DFT (PBE) predicts that a nanosheet of HfSe2 (-0.8% biaxial strain in its plane) has an E_vac − E_VBM of 5.66 eV.
BLYP+D3 predicts that a nanosheet of Sb2S3 (-1% biaxial strain in its plane) has an E_vac − E_VBM of 5.85 eV.
DFT (PBEsol) predicts that a sheet of Al2SeS has an E_vac − E_VBM of 5.93 eV.
HSE06@PBE predicts that a sheet of InS has an E_vac − E_VBM of 6.92 eV.